Simulation summary

r²SCAN+rVV10 run on (2×1)-reconstructed Si0.5Ge0.5(100) surface with each dimer atom terminated by one hydrogen atom, etch step (*Ge)(*GeH)(*Si)SiH + F2(g) → (*Ge)(*GeH)SiHF + *SiF (F2 breaking the Si-Si back bond), at the Si that starts bonded to H at 1.49, Si at 2.36, Ge at 2.40 and Ge at 2.45 Å, whose 2.36 Å bond breaks, 1.22 nm² cell (remark: one random arrangement of the alloy) finished: Δμ per cell along the outward normal (final minus initial surface, any gaseous product removed) = -0.17 e Å
r²SCAN+rVV10 run on bare Si(100)-p(2×2) with buckled dimers, reaction SiH2(NHtBu)2 → SiH2(NHtBu)* + NHtBu* (dissociative adsorption), 1.18 nm² cell finished: Δμz (outward), adsorbed-product state minus pre-step surface = 0.48 e Å
r²SCAN+rVV10 run on GaN(10-10), with one NH2 on each top Ga and one H on each top N, reaction N-H* + AlMe3 → N-AlMe2* + CH4 (first ligand exchange), 0.99 nm² cell finished: Δμz per cell (z outward, surface after the step minus surface before, any gaseous product removed) = -0.42 e Å
r²SCAN+rVV10 run on Ge(111) with a single fluorine atom chemisorbed on each first-layer germanium atom, etch step (*Ge)2GeF2 + H2O(g) → (*Ge)GeF2(OH) + *GeH (H2O breaking the Ge-Ge back bond; once the site has reacted with 1 F2), 1.25 nm² cell (remark: an adsorbed atom starts beneath the surface) finished: Δμz per cell (TS − initial surface, z pointing out of the surface) = 0.28 e Å, transition-state Hirshfeld charge of the reacting oxygen atom = -0.19 e, transition-state Hirshfeld charge of the reacting hydrogen atom = 0.01 e, dipole change Δμ per cell along the outward surface normal (adsorbed-product state minus starting surface) = 0.18 e Å
r²SCAN+rVV10 run on bare monoclinic HfO2(-111), reaction MeOH → OMe* + H* (dissociative adsorption), 1.31 nm² cell finished: Δμz (outward), adsorbed-product state minus pre-step surface = 0.03 e Å
r²SCAN+rVV10 run on amorphous SiO2 with 4.1 F per nm², etch step (*O)SiF3 + ClF3(g) → *OClF2 + SiF4(g) (ClF3 breaking the last Si-O back bond; once the site has reacted with 2 HF), at the Si that starts bonded to F at 1.56, F at 1.57, F at 1.57 and O at 1.60 Å, whose 1.60 Å bond breaks, 1.45 nm² cell (remark: one patch of a glass that a learned potential made; one site of one small amorphous model; the surface is metastable, as it has a lower form) finished: Δμz per cell (TS − initial surface, z pointing out of the surface) = 0.28 e Å, Δμ per cell along the outward normal (final minus initial surface, any gaseous product removed) = 0.06 e Å
r²SCAN+rVV10 run on clean (10-10)-oriented AlN surface, reaction AlCl3(g) → AlCl2* + Cl* (dissociative adsorption; AlCl2 goes to the N atom and Cl to the Al atom) at two top atoms that face each other across a trough (bare Al and bare N), 1.23 nm² cell finished: change in the supercell dipole moment along the outward surface normal from the pre-reaction surface to the TS = -0.17 e Å, Δμz (outward), adsorbed-product state minus pre-step surface = -0.16 e Å
r²SCAN+rVV10 run on β-Si3N4(0001) slab covered with 6.0 F/nm² and 6.0 NH/nm², etch step (*N)2(*NH)SiF + CF4(g) → (*N)2SiF2 + *NH(CF3) (CF4 breaking the Si-N back bond (to *NH)), 1.50 nm² cell finished: dipole change Δμ per cell along the outward surface normal (adsorbed-product state minus starting surface) = -0.28 e Å
r²SCAN+rVV10 run on clean (110)-oriented AlAs surface, reaction Sb2(g) → Sb2* (adsorption of a growth species), 1.36 nm² cell finished: change in the cell's outward dipole (with the molecule adsorbed, from the slab before adsorption) = 0.06 e Å
r²SCAN+rVV10 run on clean C(100)-(2×1) diamond with symmetric dimers, etch step F2(g) → 2 F (each on 1 C) (F2 breaking its F-F bond), 1.01 nm² cell (remark: r2SCAN+rVV10's magnetism here may be an artefact) finished: dipole change Δμ per cell along the outward surface normal (adsorbed-product state minus starting surface) = -0.18 e Å
r²SCAN+rVV10 run on hydroxylated α-phase Al2O3(0001) at 15.3 bridging OH per nm², reaction O-H* + (O)2SiCl2* → (O)3SiCl* + HCl (later ligand exchange; following O-H* + SiCl4 → O-SiCl3* + HCl and then O-H* + O-SiCl3* → (O)2SiCl2* + HCl; the grafted Si is bonded to two O of the surface), 1.37 nm² cell finished: Δμz per cell (z outward, surface after the step minus surface before, any gaseous product removed) = 0.24 e Å
r²SCAN+rVV10 run on bare monoclinic ZrO2(-111), reaction InMe3 → InMe2* + Me* (dissociative adsorption), 1.33 nm² cell (remark: the saddle may be that of another motion) finished: change in the supercell dipole moment along the outward surface normal from the pre-reaction surface to the TS = 0.29 e Å
r²SCAN+rVV10 run on bare GaAs(110) slab, etch step *GaCl2 + HCl(g) → *GaCl2-Cl + H (on 1 As), where Cl is shared with Ga (HCl splitting its H-Cl bond; once the site has reacted with 2 HCl), 1.35 nm² cell finished: dipole change Δμ per cell along the outward surface normal (adsorbed-product state minus starting surface) = 0.05 e Å
r²SCAN+rVV10 run on amorphous Si2N2O with 1.7 NH2, 3.4 OH and 3.4 NH per nm², etch step (*NH)2(*O)SiF + HCl(g) → (*NH)2SiClF + *OH (HCl breaking the Si-O back bond), at the Si that starts bonded to F at 1.59, O at 1.64, N at 1.69 and N at 1.71 Å, whose 1.64 Å bond breaks, 1.18 nm² cell (remark: its edge-sharing tetrahedra may be unusually reactive; one patch of a glass that a learned potential made; one site of one small amorphous model; the surface is metastable, as it has a lower form) finished: dipole change Δμ per cell along the outward surface normal (adsorbed-product state minus starting surface) = -0.28 e Å
r²SCAN+rVV10 run on bare GaSb(110) slab, etch step *GaF + HF(g) → *GaF-F + H (on 1 Sb), where F is shared with Ga (HF splitting its H-F bond; once the site has reacted with 1 HF), 1.58 nm² cell finished: Δμz per cell (TS − initial surface, z pointing out of the surface) = -0.04 e Å, dipole change Δμ per cell along the outward surface normal (adsorbed-product state minus starting surface) = -0.02 e Å
r²SCAN+rVV10 run on hydroxylated C-type (bixbyite) In2O3(111) with 3.4 bridging OH per square nanometre, etch step *In + *OH + HBr(g) → *In-Br + H2O(g) (HBr turning OH into H2O), 1.78 nm² cell finished: Δμ per cell along the outward normal (final minus initial surface, any gaseous product removed) = -0.28 e Å
r²SCAN+rVV10 run on 4H-SiC(0001) slab whose top-layer Si atoms are each capped with a single H, etch step (*C)3Si• + CF3I(g) → (*C)3SiI + CF3(g) (the dangling bond taking I from CF3I), 0.98 nm² cell (remark: on the hexagonally stacked one of this polytype's two terraces) finished: Δμ per cell along the outward normal (final minus initial surface, any gaseous product removed) = -0.06 e Å